Computed values

Within scalar-relativistic r2SCAN, an isolated pair of neutral In and Sn atoms (lowest electronic state found) is found to have a highest occupied orbital energy (0.8 Å apart) of -1.45 eV, a highest occupied orbital energy (0.9 Å apart) of -1.23 eV, a highest occupied orbital energy (1 Å apart) of -4.73 eV, a highest occupied orbital energy (1.1 Å apart) of -6.43 eV, a highest occupied orbital energy (1.2 Å apart) of -6.13 eV and a highest occupied orbital energy (1.3 Å apart) of -5.75 eV.